Formula	Symmetry	Case	Functional	Remark	Result
dimolybdenum carbide (Mo₂C)	Pbcn	solute Ni atoms, rich limits from the elemental reference phases or the onset of spontaneous vacancy formation, neglecting secondary compound phases	optB86b-vdW on r2SCAN geometries	the same calculation in r2SCAN missed its lab check; this route is in doubt	equilibrium activation energy for diffusion by the Mo vacancy mechanism, relative to its most stable site (Mo-rich limit) 5.08 eV; equilibrium activation energy Q for diffusion via Mo vacancies in the C-rich limit, measured from its lowest-energy site 4.80 eV
the reaction CHCHCC* → CCHCC* + H* on Si-terminated PtSi(011) (axes b < a < c)	-	-	r2SCAN+rVV10//rev-vdW-DF2	not checked against measurements	reaction energy with each species adsorbed separately 0.71 eV